Simulation summary

## SrLa2Co in R3m, no. 160
r²SCAN results
ρλ figure of merit along the worst transport axis: 27.5 ×10⁻¹⁶ Ω m²
spin polarization of the current: 13 %